| crystal | space group | case | measured | functional | result |
|---|---|---|---|---|---|
| β-Si3N4 | P63/m | +1% biaxial strain in the (0001) plane | unstrained Si3N4 (amorphous): band gap = 5.0 eV (stoichiometric) | HSE06 | calculated band gap 5.93 eV |
| zinc-blende Si0.5Ge0.5 | - | +0.5% (111) biaxial strain | - | r2SCAN | lattice constant a 5.559 Å; density 3.894 g/cm³; mean distance to the nearest neighbour 2.401 Å; shortest distance from Ge to its first shell of neighbours 2.401 Å; longest distance from Ge to its first shell of neighbours 2.409 Å; strain normal to the (111) plane -0.170 % |
| CsNaAuBi | Ama2, #40 | - | - | PBEsol | volume 37.1 Å³/atom |
| Sn4P5N3 | R3 | - | - | LDA | density of states within about 0.4 eV of the Fermi level 0.261 states/eV per atom |
| Na3HF2 | P-3m1, #164 | - | - | LDA | electron effective mass 0.54 m_e |
| TlSrSCl | R3m, #160 | in the unit cell of KSrSCl | - | RS-DDH | calculated band gap 3.64 eV |
| LuMo2Si2 | I4/mmm, #139 | - | - | WC | density of states within about 0.2 eV of the Fermi level 0.823 states/eV per atom |
| CdSnSTe | Cm, #8 | - | - | LDA | volume 29.6 Å³/atom |
| Pb2CdSn2S5 | R-3m | - | - | HISS | calculated band gap 0.73 eV |
| Cs2SrMg2S4 | C2/m, #12 | +1.6% (001) biaxial strain | - | MACE-MPA-0+D3(BJ) (machine-learned potential) | lowest optical phonon at the zone centre (negative if imaginary) 38.94 cm⁻¹ |
| ordered W0.5Mo0.5Al5 | P312, #149 | - | - | PET-OMat-S (machine-learned potential) | shear modulus (Hill average) 100.8 GPa; Young's modulus (Hill average) 244.8 GPa; elastic constant C11 258.3 GPa; elastic constant C12 73.92 GPa; elastic constant C13 81.71 GPa; elastic constant C33 296.6 GPa |
| SrTiPt2Sn | I-4m2, #119 | - | - | PET-MAD-S 1.6 (machine-learned potential) | shear modulus (Hill average) 32.51 GPa; Young's modulus (Hill average) 88.07 GPa; elastic constant C11 134.6 GPa; elastic constant C12 75.19 GPa; elastic constant C13 85.08 GPa; elastic constant C33 152.3 GPa |